Crystal; Symmetry; System; Theory; Remark; E_surf [J m-2]
Pt4Cu3; I4/mmm; (100) surface, 6.8 Å film; HISS; doubtful: it includes the strain energy of another functional's geometry; 1.8
orthorhombic Nb11Mo(010); Cmmm, #65; 6.9 Å slab; DFT (PBEsol); -; 2.4
hexagonal ordered LaNiGe0.5Si0.5(11-20); P-6m2, #187; 8.1 Å slab; hybrid DFT (HSE06); doubtful: it includes the strain energy of another functional's geometry; 1.4
Pt3Ni2Al; Cmmm; (010) surface, 5.8 Å film; hybrid DFT (HSE06); doubtful: it includes the strain energy of another functional's geometry; 1.9
tetragonal Mg4ScSe5(110); I4/mmm, #139; 10.8 Å slab; DFT (PBEsol); -; 0.4
TiCoAl2; R-3m; (11-20) surface, 5.5 Å film; DFT (r2SCAN); -; 1.6
orthorhombic ordered In0.2Ga0.8As0.2Sb0.8(100); Imm2, #44; 8.7 Å slab; DFT-LDA; doubtful: it includes the strain energy of another functional's geometry; 0.7
cubic Ra2Sn(110); Fm-3m, #225; 9.0 Å slab; SCAN+rVV10; doubtful: it includes the strain energy of another functional's geometry; 0.5